Simulation summary

AlCu2Ag (No. 166) (P = 8 GPa) was studied in PBE, where its N(E) within ~0.2 eV of EF equals 0.268 states/eV per atom.
PbNa4O3 (No. 9) was studied in PBEsol0, where its calculated min. direct gap equals 3.877 eV.
Al3As2Sb (No. 156) (uniaxial strain ε = -1.5% along [1-100]) was studied in PBEsol, where its cell parameter a equals 4.079 Å, its cell parameter along the c axis equals 20.43 Å, its ρ equals 3.939 g/cm³, its avg. NN distance rNN equals 2.501 Å, its shortest bond length from As to its first coordination sphere equals 2.467 Å and its d_max from As to its first coordination shell equals 2.499 Å.
Within PBE, wurtzite InP (No. 186) is found to have a bulk modulus K of 61 GPa. Measurements on InP (cubic, F-43m) find a bulk modulus of 71 GPa.
wurtzite ZnO (No. 186) was studied in HSE06@PBE, where its calculated min. direct gap equals 2.658 eV. Experimentally, it has a band gap of 3.2 eV (wurtzite).
Within r²SCAN, cubic perovskite PbRbCl3 (P = 2 GPa) is found to have a hole effective mass (harmonic mean over directions) of 0.170 m_0.
MoWN2 (No. 44) (uniaxial strain ε = +2.4% along [010]) was studied in PW91, where its N(E) within ~0.4 eV of EF equals 0.567 states/eV per atom.
Cd6Se5Te (No. 8) (biaxially strained by +0.75% in the (010) plane) was studied in PBE0@PBE, where its calculated min. direct gap equals 1.709 eV.
Within PET-OMat-S (machine-learned potential), SiGe (No. 8) is found to have a Hill shear modulus of 52.15 GPa and a Young's modulus (Voigt–Reuss–Hill average) of 125.9 GPa.
GeSi3O8 (No. 71) (P = 4 GPa) was studied in MACE-MPA-0 (machine-learned potential), where its lowest q = 0 optical phonon frequency ν_opt (minus sign if imaginary) equals 211.3 cm⁻¹.
MoSi7C8 (No. 160) (P = 6 GPa) was studied in GFN1-xTB (tight binding), where its N(E) within ~0.4 eV of EF equals 0.192 states/eV per atom.
Within PBE, Sr2ZrPbO6 (P4/mmm) is found to have a Hill shear modulus of 71.74 GPa, a Young's modulus (Voigt–Reuss–Hill average) of 182.3 GPa, an elastic stiffness coefficient c11 of 224.9 GPa, an elastic stiffness coefficient c12 of 104.9 GPa and an elastic stiffness coefficient c13 of 67.88 GPa.
Within LDA, Cu3Ni3Ge2 (No. 160) (P = 3 GPa) is found to have a N(E) within ~0.2 eV of EF of 0.445 states/eV per atom.
Within PBE+D3(BJ), MgLiSn (F-43m) (remark: doubtful; without LO-TO splitting) is found to have a maximum zone-center phonon frequency (no LO-TO splitting) of 343 cm⁻¹.
Within LDA, Ni3PtGe4 (No. 26) (uniaxial strain ε = +1.5% along [100]) is found to have a d_max from Ge to its first coordination shell of 2.957 Å and an average strain perpendicular to the loading direction of -0.574 %.
Within r²SCAN, AlGaB4N6 (Pm) is found to have a calculated min. direct gap of 3.446 eV.